With DFT-HSE06, we obtain for the N_O–Al_Hf center in baddeleyite-type hafnia (charge +3, spin 1/2, on the O site with 3 Hf at a mean 2.08 Å, about C1 symmetry, nucleus: Hf with 6 O at 2.00 to 2.24 Å and 1 N at 2.84 Å, 2.84 Å from the atom with the most spin) (remark: the isotropic part lacks core polarization) a smallest-magnitude principal value of the ¹⁷⁷Hf hyperfine tensor of 1.09 MHz, a ¹⁷⁷Hf HFC principal value A_ii (second largest in magnitude) of -3.51 MHz and a ¹⁷⁷Hf principal hyperfine coupling constant (largest in magnitude) of -4.90 MHz.